| Crystal | Symmetry | System | Functional | Remark | Result | experiment |
|---|---|---|---|---|---|---|
| ditantalum boride | I4/mcm, No. 140 | +4.5% biaxial strain in the (001) plane | DFT (PBEsol) | - | electronic DOS in a window of about ±0.2 eV centered on the Fermi energy 0.526 states/eV per atom; E_strain 78.50 meV per atom; average in-plane stress (tensile positive) 20.31 GPa | - |
| CeZnIn | P63/mmc, No. 194 | +0.75% biaxial strain in the (11-20) plane | r2SCAN meta-GGA | doubtful: it relaxed to a cell whose proportions differ from the given one's by over 8% | electronic DOS in a window of about ±0.2 eV centered on the Fermi energy 2.512 states/eV per atom; spin polarisation near the Fermi level 82.35 %; maximum local spin moment 0.822 μB; E_strain 0.714 meV per atom; average in-plane stress (tensile positive) 0.906 GPa | - |
| La2CoNiC | P4/mmm | - | optB88-vdW | - | electronic DOS in a window of about ±0.2 eV centered on the Fermi energy 0.587 states/eV per atom | - |
| Y4Co2InGa3 | Cm | +3% uniaxial strain along [010], other dimensions held | DFT (PBEsol) | - | electronic DOS in a window of about ±0.2 eV centered on the Fermi energy 0.793 states/eV per atom; E_strain 5.409 meV per atom; uniaxial stress (+ tensile, − compressive) 2.715 GPa | - |
| In2Ga2BAs5 | R3m, No. 160 | - | WC | - | electronic DOS in a window of about ±0.2 eV centered on the Fermi energy 0.035 states/eV per atom | - |
| Cr2TiTe2Se2 | Cm | -1% uniaxial strain along [100] | DFT (PBEsol) | - | electronic DOS in a window of about ±0.2 eV centered on the Fermi energy 0.616 states/eV per atom; spin polarisation near the Fermi level 34.67 %; maximum local spin moment 3.151 μB; E_strain 0.551 meV per atom; uniaxial stress (+ tensile, − compressive) -0.801 GPa | - |
| Ba2Mo2CO5 | P4/mmm, No. 123 | - | HSE06 hybrid DFT | - | electronic DOS in a window of about ±0.2 eV centered on the Fermi energy 0.199 states/eV per atom; Voigt–Reuss–Hill shear modulus 116.6 GPa; Young's modulus E in the Hill approximation 289.9 GPa; elastic constant C11 376.9 GPa; elastic constant C12 122.7 GPa; elastic constant C13 99.97 GPa | - |
| W3Co2Al3 | P-62m, No. 189 | +2.4% biaxial strain in the (11-20) plane, other dimensions held | HSE06 hybrid DFT | - | electronic DOS in a window of about ±0.2 eV centered on the Fermi energy 0.407 states/eV per atom; E_strain 25.09 meV per atom; average in-plane stress (tensile positive) 11.22 GPa | - |
| NbRu2Al3 | P4/mmm, No. 123 | +1.12% shear strain between [001] and [100] | DFT-LDA | - | electronic DOS in a window of about ±0.2 eV centered on the Fermi energy 0.717 states/eV per atom; E_strain 0.694 meV per atom; shearing stress (τ) 1.420 GPa | - |
| Hf2OsIn | P4/mmm | - | SG4 | doubtful | electronic DOS in a window of about ±0.2 eV centered on the Fermi energy 0.651 states/eV per atom; ⟨vF⟩ 3.066 10⁵ m/s | - |
| FePtPdNi | P2/m, No. 10 | - | r2SCAN+rVV10 | - | electronic DOS in a window of about ±0.2 eV centered on the Fermi energy 0.697 states/eV per atom; ⟨vF⟩ 4.050 10⁵ m/s; spin polarisation near the Fermi level -57.88 %; maximum local spin moment 3.300 μB | - |
| ZrMoNi2Si4 | P4mm | - | DFT-LDA | - | electronic DOS in a window of about ±0.2 eV centered on the Fermi energy 0.716 states/eV per atom | - |
| V2PdSi2 | P4/mbm, No. 127 | -1.5% biaxial strain in the (001) plane | r2SCAN meta-GGA | - | electronic DOS in a window of about ±0.2 eV centered on the Fermi energy 0.833 states/eV per atom; E_strain 5.558 meV per atom; average in-plane stress (tensile positive) -4.461 GPa | - |
| LaNiRuSi2 | P4/nmm | - | DFT (PBEsol) | - | electronic DOS in a window of about ±0.2 eV centered on the Fermi energy 0.545 states/eV per atom | - |
| zirconium disilicide | P6422, No. 181 | on the lattice of TaSi2 | r2SCAN meta-GGA | - | electronic DOS in a window of about ±0.2 eV centered on the Fermi energy 0.393 states/eV per atom; Voigt–Reuss–Hill shear modulus 131.6 GPa; Young's modulus E in the Hill approximation 331.9 GPa; elastic constant C11 415.6 GPa; elastic constant C12 134.1 GPa; elastic constant C13 105.8 GPa | unstrained ZrSi2 (Cmcm): Young's modulus 262.82 GPa (293 K) |
| Cu3AsS2Se2 | Fmm2, No. 42 | +2.4% biaxial strain in the (100) plane | HSE06 hybrid DFT | - | electronic DOS in a window of about ±0.2 eV centered on the Fermi energy 0.029 states/eV per atom | - |
| TiMo3W2PtCu | Pm, No. 6 | - | DFT (PBEsol) | - | electronic DOS in a window of about ±0.2 eV centered on the Fermi energy 1.047 states/eV per atom | - |
| Fe5Co2Ni | R3m, No. 160 | +3.6% biaxial strain in the (0001) plane, other dimensions held | HSE06 hybrid DFT | - | electronic DOS in a window of about ±0.2 eV centered on the Fermi energy 0.197 states/eV per atom; spin polarisation near the Fermi level 19.72 %; maximum local spin moment 3.325 μB | - |
| Ba2Cd2Sb2O | I4/mmm, No. 139 | - | revTPSS | - | electronic DOS in a window of about ±0.2 eV centered on the Fermi energy 0.203 states/eV per atom | - |
| In4NAs3 | Pmm2, No. 25 | - | MS2 | - | electronic DOS in a window of about ±0.2 eV centered on the Fermi energy 0.038 states/eV per atom | - |
| InAl4N2P3 | I-4m2, No. 119 | - | DFT-LDA | - | electronic DOS in a window of about ±0.2 eV centered on the Fermi energy 0.094 states/eV per atom | - |
| Ca2Cu5Al2 | P4/mmm | - | optPBE-vdW | doubtful | electronic DOS in a window of about ±0.2 eV centered on the Fermi energy 0.511 states/eV per atom | - |
| Zr3Ru3Ge2Si | P-62m, No. 189 | - | v2-sregTM | - | electronic DOS in a window of about ±0.2 eV centered on the Fermi energy 0.457 states/eV per atom | - |
| TiNb2Mn3 | P4/mmm, No. 123 | +3.6% uniaxial strain along [001] | r2SCAN meta-GGA | - | electronic DOS in a window of about ±0.2 eV centered on the Fermi energy 0.526 states/eV per atom; spin polarisation near the Fermi level -45.73 %; maximum local spin moment 0.788 μB; uniaxial stress (+ tensile, − compressive) 10.84 GPa | - |